Calculated properties

Within rigid-ion Morse (force field), a (0001)-oriented surface of α-quartz germania (P3$_2$21) (slab thickness = 9.6 Å) is found to have a specific surface energy of 1.22 J m-2.
Within DFT-r2SCAN, a (11-20)-oriented surface of In$_3$P$_2$As (P3m1) (slab thickness = 4.3 Å) is found to have a specific surface energy of 0.54 J m-2.
Within PET-OMAD-S (machine-learned potential), a (001)-oriented surface of rock-salt zinc(II) oxide (Fm-3m) (slab thickness = 4.3 Å) is found to have a specific surface energy of 0.69 J m-2.
A (110)-oriented surface of rock-salt yttrium mononitride (slab thickness = 5.2 Å) was studied in DFT-PBE, where its specific surface energy equals 2.50 J m-2.
Within Stillinger-Weber (force field), a (100)-oriented surface of Cd$_5$S$_2$Se$_2$Te (Imm2) (slab thickness = 8.6 Å) is found to have a specific surface energy of 0.76 J m-2.
Within rSCAN, a (110)-oriented surface of rock-salt lithium hydride (slab thickness = 9.8 Å) (remark: doubtful: it includes the strain energy of another functional's geometry) is found to have a specific surface energy of 0.79 J m-2.
Within DFT-PBEsol, the (11-20) surface of NiFe (R-3m) (8.7 Å film) is found to have a specific surface energy of 2.64 J m-2.
A (110)-oriented surface of rock-salt nickel hydride (slab thickness = 11.7 Å) was studied in DFT-PBEsol, where its specific surface energy equals 1.98 J m-2.
Within DFT-PBEsol, a (11-20)-oriented surface of Zn$_2$ScTe$_3$H (P-6m2) (slab thickness = 5.8 Å) is found to have a specific surface energy of 0.37 J m-2.
Within PBE+D3, a (110)-oriented surface of cadmium(II) oxide (F-43m) (slab thickness = 5.4 Å) is found to have a specific surface energy of 1.06 J m-2. When CdO (Fm-3m) is measured, the mean surface energy is 0.5 J/m² (rough surface enthalpy from heat of dissolution of powder, heat of solution calorimetry).
Within DFT-PBEsol, a (11-20)-oriented surface of SnGe$_4$C (P3m1) (slab thickness = 3.9 Å) is found to have a specific surface energy of 0.40 J m-2.
A (001)-oriented surface of titanium niobium nitride (Ti$_2$NbN$_3$) (Immm) (slab thickness = 18.3 Å) was studied in DFT-PBE, where its specific surface energy equals 2.42 J m-2.
A (110)-oriented surface of Hf-Pd compound Hf$_2$Pd (I4/mmm) (slab thickness = 4.6 Å) was studied in DFT-PBE (remark: doubtful: it includes the strain energy of another functional's geometry), where its specific surface energy equals 1.85 J m-2.
Within rigid-ion Morse (force field), a (100)-oriented surface of ordered Ge$_{0.5}$Si$_{0.5}$O$_2$ (Pmn2$_1$) (slab thickness = 4.2 Å) is found to have a specific surface energy of 2.67 J m-2.
A (100)-oriented surface of lead tin selenide (Pb$_2$SnSe$_3$) (Immm) (slab thickness = 6.4 Å) was studied in RPBE (remark: doubtful: it includes the strain energy of another functional's geometry), where its specific surface energy equals 0.44 J m-2.
A (010)-oriented surface of W$_2$TaCN$_2$ (Amm2) (slab thickness = 13.2 Å) was studied in r2SCAN+rVV10 (remark: doubtful: it includes the strain energy of another functional's geometry), where its specific surface energy equals 2.97 J m-2.
Within revPBE+D3(BJ), a (100)-oriented surface of Ag$_2$KAsO$_4$ (I-42m) (slab thickness = 5.9 Å) (remark: doubtful: it includes the strain energy of another functional's geometry) is found to have a specific surface energy of 0.63 J m-2.
A (100)-oriented surface of tantalum iridium silicide (TaIrSi$_2$) (Pmn2$_1$) (slab thickness = 4.1 Å) was studied in MACE-MPA-0 (machine-learned potential), where its specific surface energy equals 1.23 J m-2.
A (110)-oriented surface of Nb-Fe-Zn compound NbFeZn$_2$ (P4/mmm) (slab thickness = 5.8 Å) was studied in MACE-MPA-0 (machine-learned potential), where its specific surface energy equals 1.54 J m-2.
A (010)-oriented surface of orthorhombic cesium lead tribromide (Pnma) (slab thickness = 6.8 Å) was studied in DFT-PBEsol, where its specific surface energy equals 0.19 J m-2.
A (110)-oriented surface of ZrGeSi (F222) (slab thickness = 4.4 Å) was studied in DFT-r2SCAN (remark: doubtful: it includes the strain energy of another functional's geometry), where its specific surface energy equals 1.46 J m-2.
A (010)-oriented surface of platinum nickel germanide (PtNiGe$_2$) (Pmc2$_1$) (slab thickness = 6.0 Å) was studied in DFT-PBE (remark: doubtful: it includes the strain energy of another functional's geometry), where its specific surface energy equals 1.55 J m-2.
A (11-20)-oriented surface of layered MoLiO$_2$ (R-3m) (slab thickness = 4.1 Å) was studied in DFT-PBEsol, where its specific surface energy equals 1.93 J m-2.
A (11-20)-oriented surface of In$_3$P$_2$Sb (P3m1) (slab thickness = 6.5 Å) was studied in PET-MAD-S 1.6 (machine-learned potential), where its specific surface energy equals 0.60 J m-2.
A (11-20)-oriented surface of rubidium hexafluoroarsenate (R-3) (slab thickness = 7.8 Å) was studied in PET-MAD-S 1.6+D3(BJ) (machine-learned potential), where its specific surface energy equals 0.20 J m-2.
Within DFT-PBE, a (010)-oriented surface of ordered AlP$_{0.4}$As$_{0.6}$ (Cm) (slab thickness = 4.0 Å) (remark: doubtful: it includes the strain energy of another functional's geometry) is found to have a specific surface energy of 0.64 J m-2.
A (010)-oriented surface of monoclinic KO$_3$Cl (slab thickness = 8.4 Å) was studied in DFT-PBEsol, where its specific surface energy equals 0.18 J m-2.
A (110)-oriented surface of platinum nickel silicide (PtNiSi) (F-43m) (slab thickness = 5.8 Å) was studied in DFT-PBEsol, where its specific surface energy equals 1.71 J m-2.
A (11-20)-oriented surface of 2H-copper scandium oxide (P6$_3$/mmc) (slab thickness = 4.9 Å) was studied in PET-OMAD-S (machine-learned potential), where its specific surface energy equals 1.20 J m-2.
A (110)-oriented surface of ZB indium(III) phosphide (slab thickness = 14.5 Å) was studied in PBE+D4 (remark: doubtful: it includes the strain energy of another functional's geometry), where its specific surface energy equals 0.82 J m-2. As measured, it has a surface energy of 0.86 J/m² (single crystal, (110) face, indentation bend fracture).
A (100)-oriented surface of AlGa$_2$AsSb$_2$ (I-4m2) (slab thickness = 10.7 Å) was studied in SevenNet-0 (machine-learned potential), where its specific surface energy equals 0.03 J m-2.
A (10-10)-oriented surface of L1₁-ordered CuPt (slab thickness = 4.7 Å) was studied in vdW-DF-C09 (remark: doubtful: it includes the strain energy of another functional's geometry), where its specific surface energy equals 2.51 J m-2.